Computed values

When a free-standing (110) slab of monoclinic (P21/c) HfO₂ with 8 cation layers (in-plane lattice relaxed, with areas as cut, bare) is calculated with PBEsol on r²SCAN+rVV10 geometries (remark: not checked against measurements), the surface energy per unit area (mean of both faces) is 1.50 J/m², the E − E(bulk monoclinic P21/c) is 443.2 meV per cation and the magnitude of the vacuum-level step across the film is 0.01 eV. When a free-standing (110) slab of monoclinic (P21/c) Hf₀.₅Zr₀.₅O₂ with 8 cation layers (Hf and Zr in alternate planes, 1×2 cell, bare) is calculated with r²SCAN+rVV10 (remark: not checked against measurements), the surface energy per unit area (mean of both faces) is 1.80 J/m², the E − E(bulk monoclinic P21/c) is 537.6 meV per cation, the total energy of the corresponding bulk phase relative to the bulk m-phase (P21/c) is 0.4 meV per cation and the magnitude of the vacuum-level step across the film is 0.04 eV. When a t-ZrO₂ (110) slab in vacuum (P42/nmc, 6 cation layers) (indexed on a 3.6 × 3.6 × 5.2 Å cell, with 2 NH3 taken up on each face per 26 Å² cell) is calculated with PBEsol on r²SCAN+rVV10 geometries (remark: not checked against measurements; it may have no barrier to the lower form; only metastable), the surface energy per unit area (mean of both faces, relative to the crystal and free NH3 at 0 K) is 0.73 J/m², the excess energy over the bulk monoclinic (P21/c) polymorph and free NH₃ molecules at 0 K is 280.1 meV per cation and the E_ads per NH₃ on the clean slab (negative if exothermic) is -0.902 eV.